DFT results

compound & space group & system & theory & remark & result \\
\hline
Sr5(BO3)3Cl & C2221, No. 20 & - & r2SCAN & - & frequency of the most intense IR-active phonon 1200 cm-1; IR intensity of the most intense mode 2821 km/mol; combined IR intensity of all vibrational modes 11497 km/mol; highest longitudinal-optic (LO) polar mode frequency 1357 cm-1 \\
ordered Cd0.5Zn0.5Te0.25Se0.75 & C2, No. 5 & at 300 kelvin & r2SCAN+rVV10 & - & κL,a 4.7 W/mK; LTC along the b-axis 4.8 W/mK; lattice thermal conductivity along [001] 4.8 W/mK \\
ZnMnIn4S8 & Cm & at 300 K & r2SCAN+rVV10 & - & κL,a 1.6 W/mK; LTC along the b-axis 6.6 W/mK; lattice thermal conductivity along [001] 6.4 W/mK \\
Ag2CdSnS4 & Pmn21 & - & r2SCAN+SOC & The undoped crystal's own electrons and holes change the coefficient by 10 μV/K or more up to 10¹⁹ per cm³ at 900 K, and the second set's often at heavier doping and lower temperature too. Those values hang on the gap, and on giving electrons and holes the same relaxation time. r2SCAN usually makes a gap too narrow. HSE06 gives these bands a gap of 1.41 eV & Seebeck coefficient S of the undoped material at 600 K -472 μV K⁻¹; Seebeck coefficient S of the undoped material at 900 K -328 μV K⁻¹ \\
CaAs3 & P-1, No. 2 & - & r2SCAN+SOC & The undoped crystal's own electrons and holes change the coefficient by 10 μV/K or more up to 10¹⁹ per cm³ at 300 K, up to 10²⁰ at 600 K and up to 10²⁰ at 900 K, and the second set's often at heavier doping and lower temperature too. Those values, of which some even have their sign reversed, hang on the overlap, and on giving electrons and holes the same relaxation time. r2SCAN can close a real gap & intrinsic carrier concentration at 300 K 1.1e+19 per cm³; intrinsic carrier concentration at 600 K 3.1e+19 per cm³; intrinsic carrier concentration at 900 K 6e+19 per cm³ \\
CdAlAsSe & R3m, No. 160 & - & r2SCAN+rVV10 & - & theoretical min. direct gap 1.62 eV \\
Ho4Rh7Ge6 & Im-3m, No. 229 & - & r2SCAN & - & λep 0.36; relative contribution of the three lowest phonon branches to λ 8 %; superconducting critical temperature Tc in the absence of 4f moments 0.12 K; SC transition temperature including gap anisotropy in the absence of 4f moments 0.20 K; McMillan Tc neglecting 4f magnetic moments 0.13 K; Allen-Dynes superconducting critical temperature in the absence of 4f moments 0.14 K \\
Sr3Al2N4 & Pnna, No. 52 & conduction electrons & HSE06+SOC & - & Seebeck coefficient (1e+18 cm⁻³ doping, 600 K) -451 μV K⁻¹; Seebeck coefficient (1e+19 cm⁻³ doping, 600 K) -257 μV K⁻¹; Seebeck coefficient (1e+20 cm⁻³ doping, 600 K) -97 μV K⁻¹ \\